Computed values

r²SCAN+rVV10 run on C18H36La2O18S6 [P-1, triclinic] finished: C 2p orbital occupancy per atom = 2.6, barycentre of the filled part of the C 2p band referenced to the valence band edge E_v = -5.81 eV, O 2p orbital occupancy per atom = 4.7, barycentre of the filled part of the O 2p band referenced to the valence band edge E_v = -4.25 eV, S 3p orbital occupancy per atom = 4.0, barycentre of the filled part of the S 3p band referenced to the valence band edge E_v = -2.40 eV